First-principles data

[PBEsol ΔSCF on r2SCAN+rVV10 geometries] amorphous HfO2 with 6.7 OH per nm², surface Hf atom (bonded to 6 O, and to Cl of the adsorbate; 3.1 Å below the adsorbate-free surface's top heavy atom) beside intact adsorbed SiCl4, coverage 0.84 per nm² (remark: its lab check passed, but had no case like this; one small patch, and a learned potential made the glass; at best metastable, as a reacted form is lower; less sure for a transition metal in a compound): core-level Hf 4f7/2 binding-energy shift (relative to the substrate's own line) = 0.51 eV
[HISS + transition-state theory with r2SCAN prefactors] H at an interstitial site in low-density amorphous InGaZnO₄, ρ = 5.24 g cm⁻³, average of all samples (remark: a learned potential made the glass; the activation energy is too high, to judge by measurements): activation energy of the defect's diffusivity (charge +1, 100 to 400 °C) = 1.37 eV
[CCSD(T)//ωB97X-D3(BJ)] gaseous InH3(OMe2), name: (dimethyl ether)trihydridoindium (remark: not checked against measurements; DFT may falsely share the charge between the ion's pieces): adiabatic ionization energy (the cation is rearranged) = 8.59 eV
[LAK + defect scattering theory] cubic IrAl (space group Pm3̄m), oxygen at an interstitial site (Oᵢ) (remark: not checked against measurements; spin-orbit coupling would change it): residual resistivity in the dilute limit = 42.8 μΩ cm per at.%
[B2GP-PLYP-D3(BJ)//ωB97X-D3(BJ)] the gas-phase dissociative electron attachment e⁻ + ZnEt2(NCMe) → ZnEt(NCMe)⁻ (as loosely held pieces) + C2H5, NCMe: acetonitrile (remark: not checked against measurements): thermochemical threshold energy at 0 K = 1.82 eV
[DFT-r2SCAN] indium zinc oxide (amorphous, 1 In per 2 Zn), Zn atom (bonded to 4 O; 3.93 Å from the defect) at an O vacancy holding two H (charge 0; as two H on metals; the missing O was bonded to 4 In; nearest metals In at 2.3 Å, In at 2.6 Å, In at 2.6 Å, In at 2.8 Å and Zn at 3.0 Å) (remark: not checked against measurements; a learned potential made the glass; with the core hole its sign may differ): initial-state Zn 1s binding-energy shift (relative to its element's mean in the defect-free film) = -0.13 eV, initial-state Zn 1s binding-energy shift (relative to the same atom without the defect) = -0.32 eV
[transition-state theory with Eckart tunneling on ωB97M-V//ωB97X-D3(BJ)] silyl-transfer reaction NbF₅ + SiH₄ → Nb(SiH₃)F₄ + HF in the gas phase (remark: not checked against measurements): log10 of the reaction probability per collision (100 °C, high-pressure limit) = -28.7, log10 of the reaction probability per collision (200 °C, high-pressure limit) = -23.4, log10 of the reaction probability per collision (300 °C, high-pressure limit) = -19.9, log10 of the reaction probability per collision (400 °C, high-pressure limit) = -17.4
[B2GP-PLYP-D3(BJ)//ωB97X-D3(BJ)] electron-induced heterolysis Ca(O₂CH)₂ → Ca(O₂CH)⁺ + O₂CH⁻ in the gas phase (remark: not checked against measurements): thermochemical threshold energy at 0 K = 7.81 eV
[r2SCAN+rVV10//rev-vdW-DF2] HI on Ru(0001) with 7.9 preadsorbed Cl atoms per nm², supercell area of 1.02 nm² (remark: the same calculation in rev-vdW-DF2 missed its lab check on clean surfaces; an adsorbed state may be short-lived; it binds differently on the clean surface): change in adsorption energy from the clean surface (positive if weaker) = 0.68 eV
[rev-vdW-DF2//r2SCAN+rVV10] hydroxylated (111) surface of bixbyite In₂O₃ with 3.4 bridging OH groups per nm², following adsorption of 0.6 HCl per nm², removal of one surface atom as H2O(g), 1.78 nm² supercell (remark: not checked against measurements; a rebuilt layer, which a real surface needn't reach; an upper bound): removal energy (at the easiest site found, with any ligands taken from the surface) = 1.04 eV
[r2SCAN+rVV10] Rh_1 on Mo(100) (remark: this method missed its lab check on barriers; the slab's magnetism may be an artefact): hopping diffusion barrier in the easiest direction = 0.924 eV, hopping diffusion barrier in the second easiest direction = 0.959 eV
[rev-vdW-DF2//r2SCAN+rVV10] a-Al₂O₃ slab with 7.2 surface OH per nm², reaction O-H* + SiMe3(OMe) → O-SiMe3* + MeOH (SiMe3(OMe) = methoxytrimethylsilane), surface cell area 1.11 nm² (remark: not checked against measurements; one patch of a glass that a learned potential made; the slab has a lower form): reaction energy (from the separated reactants to the adsorbed products) = -0.44 eV, reaction energy (from the separated reactants to the separated products) = 0.26 eV, reaction energy (from the separated reactants to the separated products, with the surface annealed) = 0.17 eV, desorption energy of the gaseous product = 0.70 eV
[transition-state theory on optB88-vdW//r2SCAN+rVV10] a-SiO₂ slab with 4.1 surface OH per nm², tris(acetylacetonato)iridium adsorbed on a full inhibitor layer of (dimethylamino)trimethylsilane (bound by SiMe3(NMe2) + H* → SiC3H9* + C2H7N; 2.8 per nm²), less one molecule per cell,, cell footprint 1.45 nm², gas pressure set to 10 Pa (remark: not checked against measurements; one patch of a glass that a learned potential made; the slab has a lower form; with estimated vibrations): log10 of the equilibrium fractional coverage by the intact molecule, ignoring reactions (250 °C) = -5.0
[r2SCAN on r2SCAN+rVV10 geometries] amorphous Si₃N₄ network, one N2 molecule, deepest energy well in a single cell, centered 2.52 Å from the closest atom of the undisturbed matrix, with a closest N–N contact of 2.39 Å (remark: not checked against measurements; a learned potential made the glass; for the intact gas, which may also react with the glass): solution energy (from the free gas, negative if bound) = 1.54 eV
[r2SCAN+rVV10//rev-vdW-DF2] atomic H adsorbed on Co/Si-terminated CoSi(100) precovered with 3.8 CO per nm², supercell area of 1.56 nm² (remark: the same calculation in rev-vdW-DF2 missed its lab check on clean surfaces; the slab's lower magnetic state isn't used): formation energy (against H2(g)) = -0.26 eV
[CCSD(T)//ωB97X-D3(BJ)] gas-phase dissociative ionization e⁻ + c-C2H4O → C2H3O⁺ (SMILES [CH]1CO1) + H + 2 e⁻, parent molecule: ethylene oxide: thermochemical threshold energy at 0 K = 11.94 eV
[DFT-PBEsol] layered hexagonal AlN (held flat) where O fills 6.25% of the anion sites and compensating vacancies fill 2.08% of the cation sites, Al₄₇N₄₅O₃ supercell, cell shape and volume relaxed to zero stress (remark: not checked against measurements): lattice constant a = 3.301 Å, lattice constant c = 4.131 Å
[transition-state theory on ωB97M-V//r2SCAN+rVV10 with a CCSD(T) cluster correction] hydrogen-terminated Si(110) surface, reaction Ge2H6(g) + H* → GeH3* + GeH4(g) (exchange with a surface group; the molecule's Ge atom gives one of its own H atoms to the leaving group, and takes the surface's) at a surface Si atom, 1.25 nm² supercell (remark: not checked against measurements; a lower path may exist): log10 of the rate constant of crossing the barrier in s⁻¹ (from the adsorbed state, 800 °C) = 5.7
[transition-state theory on HSE06-D3(BJ)//r2SCAN+rVV10] H-covered diamond(111), reaction H(g) + H* → H2(g) (abstraction by a radical) at a surface C atom, 0.88 nm² cell (remark: r2SCAN+rVV10 missed its lab check on barriers): log10 of the rate of crossing the barrier in s⁻¹ (from the gas at 1 Torr, per free site, 700 °C) = 5.1, log10 of the rate of crossing the barrier in s⁻¹ (from the gas at 1 Torr, per free site, 900 °C) = 5.2, log10 of the rate of crossing the barrier in s⁻¹ (from the gas at 1 Torr, per free site, 1100 °C) = 5.3
[DFT-r2SCAN] interstitial hydrogen near the interfaces of Si₃N₄ with the two polar faces of GaN, 0.9 Å into the amorphous Si3N4 from interface 2, the N face, (000-1), of GaN against Si3N4, bonded to 1 N at charge +1, bonded to 1 Si at charge -1, Fermi level at the VBM of GaN, against H2 molecules (remark: one site in one model; not checked against measurements): formation energy (charge +1) = -2.70 eV, formation energy (charge 0) = 1.50 eV, formation energy (charge -1) = 2.28 eV
[rev-vdW-DF2] one W atom on free-standing monolayer 1H-NbS2 with two S vacancies, one in each face and as close as they can be (remark: not checked against measurements): barrier to pass through the sheet from where it lands = 2.15 eV
[r2SCAN with spin–orbit coupling + Boltzmann transport with a constant relaxation time] La4RuCd (space group F-43m), r2SCAN structure (remark: the same calculation in r2SCAN missed its lab check on Hall coefficients for a constant mean free path): ordinary weak-field Hall coefficient at 295 K (negative if electron-like) = -14.1 ×10⁻¹⁰ m³/C
[vdW-DF2] TiCl4 adsorbed on bare tetragonal W2N(001), of the β-Mo2N type, coverage 0.68 per nm², intact (remark: the surface is metastable, as it has a lower form): shortest bond from adsorbate Ti to surface W = 2.90 Å
[transition-state theory on optB88-vdW//r2SCAN+rVV10] bare tungsten(110), tetrakis(dimethylamido)molybdenum adsorbed on a full inhibitor layer of (dimethylamino)trimethylsilane (bound by SiMe3(NMe2) → SiC5H14N* + ½ H2; 2.0 per nm²), surface cell area 1.48 nm² (remark: not checked against measurements; with estimated vibrations): log10 of the rate constant of molecular desorption in s⁻¹ (150 °C) = 10.4, log10 of the rate constant of molecular desorption in s⁻¹ (250 °C) = 12.0, log10 of the rate constant of molecular desorption in s⁻¹ (350 °C) = 13.0